DFT results

Compound; Symmetry; System; Method; Remark; Result
CH3CH(CH)NC(CH3)NCH(CH2)CH3 on the (0001) surface of cobalt; -; -; r2SCAN+rVV10//rev-vdW-DF2; "the same calculation in rev-vdW-DF2 missed its lab check; its magnetic state may differ from rev-vdW-DF2's"; formation energy (against CH4(g), NH3(g) and H2(g)) 7.63 eV
TiSi2; No. 70; C54 structure, axes b < a < c, in biaxial tension in (010), equal strains in the plane, free along its normal; r2SCAN; -; "mean in-plane true stress (at 0.8% biaxial strain) 2.96 GPa; mean in-plane true stress (at 2% biaxial strain) 6.95 GPa; mean in-plane true stress (at 4% biaxial strain) 12.4 GPa; mean in-plane true stress (at 6% biaxial strain) 16.5 GPa; mean in-plane true stress (at 8% biaxial strain) 19.0 GPa"
CuAl; No. 12; native copper interstitial (Cu_i), cell with β = 125°; PBEsol; not checked against measurements; effective formation energy (stoichiometric crystal at 300 °C) 0.54 eV
gas-phase TiHCl fragmenting into TiH and atomic chlorine; -; -; CCSD(T)//ωB97X-D3(BJ); not checked against measurements; bond dissociation energy at 0 K 5.01 eV
pristine (-111) facet of monoclinic-phase HfO2; -; ordered monolayer of the carboxylic acid C13H26O2 (R-COOH → RCOO* + H*, R = dodecyl, H* on a surface anion); BEEF-vdW on rev-vdW-DF2 geometries; this kind of calculation missed its lab check; packing density with the lowest energy per molecule (out of 2.29 and 4.58) 2.29 molecules/nm²
amorphous In-Ga-Zn-O (In:Ga:Zn = 2:1:2); -; "Zn atom (neighbours O at 1.84, 1.87 and 2.16 Å; nearest metal Zn at 2.81 Å; 2.08 Å from the defect) at an O vacancy (charge +1; the missing O was bonded to 1 In and 3 Zn; nearest metals Zn at 1.5 Å, Zn at 2.1 Å, In at 2.5 Å, Zn at 3.5 Å and Ga at 3.6 Å)"; HSE06 on r2SCAN geometries; "a learned potential made the glass; it may ionize in a larger cell; this form is never the stable one in HSE06"; "net s spin on the atom (in its PAW sphere) 0.018 electrons; net p spin on the atom (in its PAW sphere) 0.029 electrons; net d spin on the atom (in its PAW sphere) 0.015 electrons"
gaseous MgH(OiPr)⁺; -; doublet, cation of: hydrido(isopropoxo)magnesium; ωB97X-D3(BJ); -; "Mg-H distance (center to ligand) 1.658 Å; Mg-O distance 1.933 Å; H-Mg-O angle 178 degrees"
α-cristobalite SiO2(101) slab with single (Q3) silanols at a coverage of 4.9 nm⁻²; -; "Cl atom (in Cl2Si; bonded to Si; one of 2 alike) of the adsorbed product of the step O-Si(nPr)Cl2* + H → O-SiCl2* + C3H8 (earlier: Si(nPr)Cl3 binds at O-H and loses Cl as HCl), coverage 0.61 per nm²"; r2SCAN ΔSCF on r2SCAN+rVV10 geometries; "its lab check passed, but had no case like this; the product may have lower forms"; core-level Cl 2p3/2 binding energy (from the vacuum level of the adsorbate-free surface, calibrated to one measured line) 205.78 eV
low-density a-InGaZnO4 (ρ = 5.24 g/cm³); -; "O atom (bonded to 2 In and 1 Zn; 3.93 Å from the defect) at interstitial H (charge -1; as H on metal; nearest metals Ga at 1.6 Å, Zn at 2.4 Å, Zn at 2.4 Å, Zn at 2.8 Å and In at 3.0 Å)"; LAK on r2SCAN geometries; "such values missed their lab check; a learned potential made the glass; usually not the lowest form at this charge"; quadrupole coupling C_Q of ¹⁷O 5.10 MHz
ZrC; No. 225; cleavage along the (110) plane, with a stepped cut in a cell of 4.71 × 6.66 Å; r2SCAN; not checked against measurements; relaxed work of separation (both faces together, for the lowest structure found in r2SCAN) 5.17 J/m²
α-Al2O3(0001) slab with a fluorinated surface holding 15.3 F per nm²; -; reaction Al* + 3 F* + 2 Ga(NMe2)3(g) → Al vacancy + AlF(NMe2)2(g) + 2 GaF(NMe2)2(g) at a top Al atom (originally bonded to 3 O and 3 F), 1.37 nm² cell; r2SCAN+rVV10; this method missed its lab check on which materials etch; overall reaction energy per atom removed 5.40 eV
gas-phase dissociative electron attachment e⁻ + In(iPr)2 → In(iPr) + iPr⁻; -; -; r2SCAN-D4//ωB97X-D3(BJ); not checked against measurements; thermochemical threshold energy at 0 K 1.15 eV
wurtzite AlN alloyed with Sc at 25% of the cation sites; -; (0001) film at 0% biaxial strain, one quasi-random Al36Sc12N48 cell, lowest unconstrained path found for polarization reversal in 48 formula units; PBEsol; not checked against measurements; switching barrier 73.4 meV per formula unit
formation of neutral [Cd(HPO4)(H2O)5] and H⁺ from the [Cd(H2PO4)(H2O)5]⁺ cation in water; -; ligand, in any protonation state: phosphate; DLPNO-CCSD(T)/CBS//B3LYP-D4 plus ωB97M-V/SMD solvation with no outer waters and a literature proton hydration energy; "the same calculation in ωB97M-V/SMD missed its lab check; the method's mean absolute error on like measurements is 4.4 log units"; pKa at 25 °C 8.2
In-Zn-O in the amorphous phase (In:Zn at. ratio 2:1); -; "O atom (bonded to 1 In and 3 Zn; 3.23 Å from the defect) at an O vacancy (charge 0; the missing O was bonded to 2 In and 2 Zn; nearest metals In at 1.7 Å, Zn at 2.2 Å, In at 2.4 Å, Zn at 2.6 Å and Zn at 3.3 Å)"; LAK on r2SCAN geometries; "such values missed their lab check; a learned potential made the glass"; quadrupole coupling C_Q of ¹⁷O -1.57 MHz
N2H4* → 2 NH2* on Cl-precovered Mo(110) (8.9 Cl/nm²); -; 1.12 nm² cell; rev-vdW-DF2; "this method missed its lab check on clean surfaces' barriers; the layer rearranges into a higher form than its reference, and a lower one may exist; any barrier to entering the layer is left out"; energy of the transition state relative to the gas-phase reactant 0.28 eV
tetragonal SrTiO3; No. 140; magnesium incorporated on the titanium sublattice (MgTi), charge -1, spin 1/2, about C1 symmetry, nucleus: O with 1 Ti at 1.95 Å, 1 Mg at 2.10 Å and 2 Sr at 2.57 to 2.61 Å, with the most spin; HSE06; "this charge is never the stable one; some of the distortion may be the host's own"; "isotropic ¹⁷O hyperfine coupling a -40.6 MHz; axial ¹⁷O hyperfine coupling b (A∥ = a + 2b) -81.3 MHz; quadrupole coupling eQVzz/h of ¹⁷O -9.50 MHz; field-gradient asymmetry η 0.15; net spin on the atom (in its Voronoi cell) 0.524 electrons; net s spin on the atom (in its PAW sphere) 0.009 electrons"
Σ51 (551)[1-10] symmetric tilt grain boundary in fluorite NiSi2; -; -; RPBE; not checked against measurements; grain boundary energy 0.630 J/m²
gaseous Si(NH2)(OMe); -; name: amido(methoxo)silicon; ωB97M-V//ωB97X-D3(BJ); -; change in the cation's energy on relaxing from the neutral's geometry -0.54 eV
bare CoSi2(111), ending in a Si-Co-Si trilayer; -; "surface Si atom (bonded to 3 Co, and to N of the adsorbate; 0.1 Å above the adsorbate-free surface's top heavy atom) beside reacted SiH2(NEt2)2 (split into C8H21N2Si (on Co and Si) and H (on Co)), coverage 0.91 per nm²"; PBEsol ΔSCF on r2SCAN+rVV10 geometries; "its lab check passed, but had no case like this; other products may be lower"; "core-level Si 2p3/2 binding energy (from the Fermi level, calibrated to one measured line) 99.69 eV; core-level Si 2p3/2 binding-energy shift (relative to the substrate's own line) 0.11 eV"
Ir(MeCp)(cod) adsorbed on Ir(211) precovered with 7.7 O per nm²; -; 1.82 nm² cell, cod: 1,5-cyclooctadiene; optB88-vdW//rev-vdW-DF2; "the same calculation in rev-vdW-DF2 missed its lab check on clean surfaces; an adsorbed state may be short-lived; it binds differently on the clean surface"; change in adsorption energy from the clean surface (positive if weaker) 1.64 eV
amorphous In-Ga-Zn oxide (In:Ga:Zn = 2:1:1); -; "In atom (with a share of the trapped electrons; neighbours O at 2.11, 2.20, 2.23, 2.37 and 2.41 Å; nearest metal Ga at 2.87 Å; 1.83 Å from the defect) at an O vacancy (charge 0; the missing O was bonded to 1 In, 1 Ga and 1 Zn; nearest metals Ga at 1.4 Å, In at 1.8 Å, Zn at 2.0 Å, In at 3.6 Å and In at 3.8 Å)"; LAK ΔSCF on r2SCAN geometries; "not checked against measurements; a learned potential made the glass"; core-level In 3d binding-energy shift (relative to its element's mean in the defect-free film) -0.47 eV
Si(001) 2×1 surface, H-terminated away from the reaction site, with one Sb atom in the nearest top-layer site of the same kind not bonded to the reaction site; -; reaction SiHCl3(g) → SiHCl2* + Cl* (dissociative adsorption) at the two atoms of one dimer (bare Si and bare Si), no H on Sb, 2.36 nm² cell; r2SCAN+rVV10; -; "length of the new Si-Si bond in the product 2.34 Å; length of the new Cl-Si bond in the product 2.08 Å"
amorphous In-Zn oxide (In:Zn = 5:1); -; "H atom (neighbours In at 1.87 Å (which has 5 O), In at 1.92 Å (4 O); nearest O at 2.61 and 2.65 Å) at interstitial H (charge -1; as H on metal; nearest metals In at 1.9 Å, In at 1.9 Å, Zn at 2.8 Å, Zn at 2.9 Å and In at 3.1 Å)"; LAK on r2SCAN geometries; "such values missed their lab check, which had only other elements; a learned potential made the glass; usually not the lowest form at this charge; includes a lasting rearrangement of the glass"; "quadrupole coupling C_Q of ²H 0.074 MHz; field-gradient asymmetry η 0.04"